## hydroxylated (0001) surface of α-Al₂O₃ with a bridging OH density of 15.3 nm⁻², C atom (in a molecule with no bond to the surface; bonded to 3 H and N; one of 4 alike) of intact adsorbed SiMe2(NMe2)2, at a coverage of 0.73/nm²
r2SCAN+rVV10 results
minimum C–H bond length: 1.09 Å
longest C–H bond length: 1.10 Å
bonded C–N distance: 1.46 Å
height along the surface normal, measured from the adsorbate-free slab's topmost heavy atom: 2.8 Å

## bare Mo(110), C atom (in C4H11NSi; bonded to 2 H, N and C, and to Mo of the surface) of reacted SiH3(NEt2) (split into C4H11NSi (on Mo) and 2 × H (on Mo)), coverage 0.89 per nm²
r2SCAN+rVV10 results
remark: other products may be lower
minimum C–H bond length: 1.10 Å
longest C–H bond length: 1.12 Å
bonded C–N distance: 1.47 Å
bond distance R(C–C): 1.54 Å
d(C–Mo_surf): 2.58 Å
height along the surface normal, measured from the adsorbate-free slab's topmost heavy atom: 2.5 Å